crystal & system & functional & remark & decimal log of the ratio of uptake rates on oxidized Ru and on SiO$_{2}$ at 150 °C & decimal log of the ratio of uptake rates on oxidized Ru and on SiO$_{2}$ at 250 °C & decimal log of the ratio of uptake rates on oxidized Ru and on SiO$_{2}$ at 350 °C \\
\hline
disordered RuO$_{2}$ layer on an Ru(0001) substrate, with 3.8 OH per nm² as a model of ruthenium's native oxide, versus an amorphous SiO$_{2}$ surface with 4.1 OH per nm² & initial uptake of isopropoxodimethylaluminium with no inhibitor, precursor at 10 Pa & transition-state theory on optB88-vdW//r²SCAN+rVV10 (no better than guessing on published processes) & r2SCAN+rVV10 missed its lab check on sticking probabilities; first steps on ideal surfaces, not a film's selectivity; one patch of a glass that a learned potential made; the reference surface relaxed to a lower form; the slab has a lower form; this approach missed its lab check on selectivity; uptake on SiO2 may be too high; uptake on oxidised Ru may be too high & 0.0 & 0.0 & 0.0 \\